| compound | case | functional | remark | reactive adsorption energy from the gas (negative if exothermic) [eV] |
|---|---|---|---|---|
| OH adsorbed on H-terminated diamond(111) (one H per surface C) | coverage 1.14 per nm², reacted: OH2 (with H from the surface, unbound) | rev-vdW-DF2//r2SCAN+rVV10 | not checked against measurements | -1.29 |
| SiH2(NEt2)2 adsorbed on bare rutile SnO2(110) | coverage 0.58 per nm², reacted: its Si on 1 O, rearranged, and in the adsorbate 1 Si-H bond opened and 1 N-H bond formed | rev-vdW-DF2//r2SCAN+rVV10 | not checked against measurements; electrons probably enter the slab's conduction band, so it's sensitive to the cell and method; depends on the slab's thickness; other products may be lower | -4.63 |
| adsorbed Cl$_2$ on clean AlN(10$\bar{1}$0) | coverage 1.08 per nm², reacted: split into Cl (on Al) and Cl (on N), 1 Cl-Cl bond opened | RPBE-D3//r2SCAN+rVV10 | not checked against measurements; other products may be lower | -3.41 |
| GaMe3 adsorbed on GaN(0001), with H on three in four of the top Ga atoms | coverage 0.95 per nm², reacted: split into GaC2H6 (on H) and CH3 (on Ga), 1 Ga-C bond opened | RPBE-D3//r2SCAN+rVV10 | not checked against measurements; the slab has an unscreened polarization field; other products may be lower | -1.67 |
| XeF$_2$(ads) on bare β-phase Si$_3$N$_4$(0001) | coverage 0.67 per nm², reacted: split into Xe (on Si) and 2 × F (on Si), 2 Xe-F bonds opened | ωB97M-V//r2SCAN+rVV10 | not checked against measurements; the surface is metastable, as it has a lower form | -7.55 |
| CO adsorbed on bare Ge(111), with adatoms and rest atoms (2×2) | coverage 0.60 per nm², reacted: its C on 2 Ge, inserted into a surface bond, and in the surface 1 Ge-Ge bond opened | r2SCAN+rVV10 | this method missed its lab check; other products may be lower | -0.41 |
| XeF$_2$ on the bare copper (100) surface | coverage 0.99 per nm², reacted: split into Xe (on Cu) and 2 × F (on Cu), 2 Xe-F bonds opened | rev-vdW-DF2 | the same calculation in r2SCAN+rVV10 missed its lab check | -4.70 |
| SiMe4 adsorbed on chlorinated rutile TiO2(110), with 2.6 terminal Cl and 2.6 bridging Cl per nm² | coverage 0.87 per nm², reacted: split into SiC2H6 (on Cl and O) and C2H6 (unbound), 2 Si-C bonds opened and 1 C-C bond formed | r2SCAN+rVV10 | not checked against measurements; depends on the slab's thickness; other products may be lower | -1.21 |
| SiH(NMe2)3 adsorbed on bare wurtzite ZnO(10-10) | coverage 0.75 per nm², reacted: split into SiC6H18N3 (on O and Zn) and H (on Zn), 1 Si-H bond opened | rev-vdW-DF2//r2SCAN+rVV10 | not checked against measurements; other products may be lower | -2.39 |
| MeOH adsorbed on bare amorphous HfO2 | coverage 0.84 per nm², reacted: split into CH3O (on Hf) and H (on O), 1 O-H bond opened | ωB97M-V//r2SCAN+rVV10 | not checked against measurements; one small patch, and a learned potential made the glass; other products may be lower | -2.36 |
| SiHMe3 adsorbed on Si0.5Ge0.5(100), with OH on each dimer's Si and H on its Ge, on alternate sides of the row | coverage 0.82 per nm², reacted: split into SiC3H10O (with OH from the surface, unbound) and H (on Si), 1 Si-H bond opened | r2SCAN+rVV10 | not checked against measurements; one random arrangement of the alloy; other products may be lower | -0.81 |
| N$_2$O adsorption on the pristine TiN(111) slab with Ti termination | coverage 1.08 per nm², reacted: split into N2 (on Ti) and O (on Ti), 1 N-O bond opened | r2SCAN+rVV10 | this method missed its lab check; the slab's magnetism is unchecked; the slab's magnetism is probably much exaggerated; other products may be lower | -9.54 |